Formula  Symmetry  Functional  ΔHf [eV per atom]
Mo2Te3Se  P3m1  rev-vdW-DF2  -0.34